At the HSE06 level, Zn16Hf15WO48 (R3) shows a volume of 11.6 Å³ per atom.
According to r2SCAN, a (110)-oriented β-ZnC2O4 surface has a surface energy of 0.25 J/m².
At the r2SCAN level, lambda-Ta2O5 shows a formation energy of -3.07 eV per atom. As measured, Ta2O5 (β) has a formation enthalpy of -489 kcal/mol (powder, 298.15 K, combustion bomb calorimetry).
At the r2SCAN level, FeNi2Pt3 (Cmmm) shows a net magnetic moment of 1.06 μB per atom.
According to r2SCAN, Hf6Rh7Al16 (Fm-3m) has a formation energy of -0.86 eV per atom.
According to r2SCAN+rVV10, a neutral Sb vacancy in (NO2)SbF6 (Cmmm) has a change of the net moment by a vacancy of 1 μB.
According to r2SCAN+rVV10, Li5Ga11Sb6SiSe12 (P1) has a shear modulus of 24 GPa and a Young's modulus of 61 GPa.
At the r2SCAN level, a (101)-oriented Li3Ta8Ir8Al3Sn5 surface (Pmm2) (remark: may be polar) shows a surface energy of 2.08 J/m².
According to r2SCAN+rVV10, a (100)-oriented Cs2AuH2 surface (Cmce) has a work function of 2.27 eV.
At the r2SCAN level, SrDy3Si4 (P21/m) shows a shear modulus of 58 GPa and a Young's modulus of 139 GPa.
At the HSE06 level, HgV2O6 (C2/m) shows a theoretical band gap of 3.16 eV.
At the r2SCAN level, the (120) surface of Ta2NiRhB2 (Pmn21) (no spin) shows a work function of 4.68 eV.
At the r2SCAN level, Hf2ReIr (P4/mmm) shows a formation energy of -0.79 eV per atom.
At the r2SCAN+rVV10 level, Ba2BiAlO6 (Fm-3m) shows a formation energy of -2.54 eV per atom.
At the HSE06 level, ordered Mg0.75Hg0.25Se (Pm-3m) shows a theoretical band gap of 0.00 eV.
At the r2SCAN level, TiWC2 (P-6m2) shows a formation energy of -0.42 eV per atom.